First-principles data

Crystal	Symmetry	System	Method	Remark	Result
InPu	P4/mmm	-	r2SCAN	-	density of states within about 0.2 eV of the Fermi level 1.814 states/eV per atom; mean Fermi velocity 2.220 10⁵ m/s; spin polarisation near the Fermi level 76.42 %; largest spin moment on one atom 5.403 μB
LaAuZn2Si	Imm2	(100) surface, 12.7 Å film	PBEsol	-	density of states within about 0.2 eV of the Fermi level 0.490 states/eV per atom
PtY3Mg3Si2	P-62m	-	HISS+SOC	-	density of states within about 0.2 eV of the Fermi level 0.203 states/eV per atom
ZnSnBi2	I-42d	-	LDA	-	density of states within about 0.2 eV of the Fermi level 0.093 states/eV per atom
CuPd2Zr(100)	Pmmn	4.6 Å thick layer	r2SCAN	-	density of states within about 0.2 eV of the Fermi level 0.464 states/eV per atom
Zn3Au2Sc2	-	thin film exposing the (100) face, about 9 Å thick, orientation given in the ordered crystal's axes, with silver in place of the outermost gold	r2SCAN	-	density of states within about 0.2 eV of the Fermi level 0.783 states/eV per atom
Zn4CuHf5(101)	P4/mmm	9.5 Å thick layer	LDA	-	density of states within about 0.2 eV of the Fermi level 0.998 states/eV per atom
Zr2Ge	-	thin film exposing the (100) face, ~8 Å thick, outermost Ge replaced by Si	r2SCAN	-	density of states within about 0.2 eV of the Fermi level 1.149 states/eV per atom
MoCoNi2	Cmcm	-	HSE06	-	density of states within about 0.2 eV of the Fermi level 0.516 states/eV per atom
IrLi2Si3(10-10)	P6_3/mmc	4.3 Å thick layer	r2SCAN	doubtful	density of states within about 0.2 eV of the Fermi level 0.360 states/eV per atom
Mn2V6Ti	C2/m	-	PBEsol	-	density of states within about 0.2 eV of the Fermi level 1.019 states/eV per atom; shear modulus (Hill average) 62.72 GPa; Young's modulus (Hill average) 171.1 GPa; Poisson's ratio (Hill average) 0.364; longitudinal speed of sound in a polycrystal 6.555 km/s; transverse speed of sound in a polycrystal 3.033 km/s
Ni4Ru(110)	I4/m	11.9 Å thick layer	MGGAC	-	density of states within about 0.2 eV of the Fermi level 1.520 states/eV per atom
GaPt2Y	-	thin film exposing the (10-10) face, about 11 Å thick, orientation given in the ordered crystal's axes, with nickel in place of the outermost platinum	WC	-	density of states within about 0.2 eV of the Fermi level 0.581 states/eV per atom
AlCuW(0001)	P3_112	4.2 Å thick layer	LDA	-	density of states within about 0.2 eV of the Fermi level 0.994 states/eV per atom
Sn2InPd2Au(10-10)	P-3m1	15.9 Å thick layer	optPBE-vdW	-	density of states within about 0.2 eV of the Fermi level 0.481 states/eV per atom
Zn3NiRh2(10-10)	P-3m1	7.2 Å thick layer	r2SCAN	-	density of states within about 0.2 eV of the Fermi level 0.824 states/eV per atom
Al6Cu5Rh(010)	Cmmm	12.6 Å thick layer	r2SCAN	-	density of states within about 0.2 eV of the Fermi level 0.234 states/eV per atom
Sn4AuNi2(11-20)	R-3m	10.5 Å thick layer	BEEF-vdW	-	density of states within about 0.2 eV of the Fermi level 0.499 states/eV per atom
Co2PtNi2	-	(110) film, about 7 Å thick (on the ordered crystal's own axes), with Pd for the outermost Pt	HSE06	doubtful: the cells may be in different spin or electronic states, so their differences needn't come from the stated change	density of states within about 0.2 eV of the Fermi level 0.194 states/eV per atom; spin polarisation near the Fermi level 3.03 %; largest spin moment on one atom 2.256 μB
Sc2ZnGa	Fm-3m	-	PBEsol	-	density of states within about 0.2 eV of the Fermi level 0.674 states/eV per atom; mean Fermi velocity 3.037 10⁵ m/s
Zr3GaO	Cmcm	(100) surface, 6.9 Å film	LDA	-	density of states within about 0.2 eV of the Fermi level 0.817 states/eV per atom
PdCoP(100)	P4/nmm	8.9 Å thick layer	TM	-	density of states within about 0.2 eV of the Fermi level 0.538 states/eV per atom
ZrMoN2	Pnma	(010) surface, 4.5 Å film	PBEsol	-	density of states within about 0.2 eV of the Fermi level 0.660 states/eV per atom
HfTiNbSn	-	(110) film, about 12 Å thick, with Pb for the outermost Sn	rev-vdW-DF2	-	density of states within about 0.2 eV of the Fermi level 0.979 states/eV per atom
Sr2Pd2In3	C2/m	(001) surface, 7.0 Å film	r2SCAN+D3(BJ)-ATM	doubtful	density of states within about 0.2 eV of the Fermi level 0.777 states/eV per atom
SnAg2(100)	I4/mmm	9.1 Å thick layer	r2SCAN	-	density of states within about 0.2 eV of the Fermi level 0.304 states/eV per atom
Al2Co3Mg(110)	P4/mmm	8.1 Å thick layer	r2SCAN	-	density of states within about 0.2 eV of the Fermi level 0.517 states/eV per atom; spin polarisation near the Fermi level -30.57 %; largest spin moment on one atom 1.471 μB
PtCaP	P6_3/mmc	-	mBEEF	-	density of states within about 0.2 eV of the Fermi level 0.467 states/eV per atom
Pd2La2Mg3(100)	C2/m	4.8 Å thick layer	r2SCAN+SOC	-	density of states within about 0.2 eV of the Fermi level 0.917 states/eV per atom
Al3Au2NiZrSc2(010)	Amm2	18.7 Å thick layer	LDA	-	density of states within about 0.2 eV of the Fermi level 0.655 states/eV per atom
SnPd6Mg5(001)	P2/m	6.6 Å thick layer	PBEsol	-	density of states within about 0.2 eV of the Fermi level 0.460 states/eV per atom
Pt5W	R32	-	SG4	-	density of states within about 0.2 eV of the Fermi level 0.891 states/eV per atom